Simulation summary

Ag₃Cu₃Sn₂ (space group #160) (at 3 GPa) was studied in DFT (r2SCAN), where its change in volume equals -2.666 %.